Simulation summary

harmonic transition-state theory on r²SCAN+rVV10//rev-vdW-DF2 predicts that SiH2I2(a) → SiH2I(a) + I(a) on Si-terminated t-WSi2(112) predosed to a coverage of 6.4 Br atoms/nm² (1.24 nm² surface supercell) (remark: the same calculation in rev-vdW-DF2 missed its lab check on clean surfaces' barriers; the layer has a lower arrangement that the search missed; the surface itself rearranges; the layer rearranges into a higher form than its reference, and a lower one may exist) has a log10(s_r) at 300 °C, with s_r the reactive sticking coefficient without blocking by the layer of -18.6.
HSE gives Y on Si's site in β-Si3N4 (space group P63/m) (remark: this charge state isn't settled) a d_min(Y–N), q = -3 of 2.10 Å and an Y displacement from the ideal lattice site, charge state -3 of 0.27 Å.